Calculated properties

Formula & Symmetry & Case & Theory & Remark & Result \\
\hline
NbWS4 & - & Ta dopant on a Nb site in a sheet, substituted fraction x = 1/6 & r2SCAN+SOC & doubtful: it includes the strain energy of another functional's geometry & substitution energy 0.03 eV \\
Ge3STe2 (010) & #8 & 8.1 Å slab & HSE06 & - & calculated band gap 1.14 eV \\
SnGeSeTe (11-20) & #160 & 4.2 Å slab & PBEsol & - & average nearest-neighbor distance 2.658 angstrom; film thickness (nucleus to nucleus) 2.124 angstrom; minimum interatomic distance 2.554 angstrom \\
Ir2Cu & I4/mcm & (101) surface, 7.1 Å film & PET-MAD-S 1.6 (machine-learned potential) & - & surface energy σ 1.46 J/m2 \\
TiCrN2 & #123 & - & PBE & - & formation energy from the elements -1.09 eV per atom \\
RuNiAl2 & #123 & - & PBEsol & without LO-TO splitting & highest-frequency Γ mode without LO–TO splitting 386 cm⁻¹ \\
Sn2Si3Ge5 & #5 & - & PET-MAD-S 1.6 (machine-learned potential) & - & cell volume per atom 24.0 A^3/atom \\
In4AlAs5 & #8 & - & PBE & - & incompressibility 53 GPa \\
W & - & thin film exposing the (110) face, thickness ~11 Å, Ag replacing the outermost W atoms & WC & - & calculated band gap 0.00 eV \\
SnSTe & #156 & 2D form, N = 2 layers & LDA & - & WF 5.66 eV \\
CuAl3 (111) & #221 & 6.8 Å slab & PBE & - & WF 4.12 eV \\
PdTe2 (11-20) & #164 & 8.1 Å slab & r²SCAN & doubtful: it includes the strain energy of another functional's geometry & surface energy σ 0.63 J/m2 \\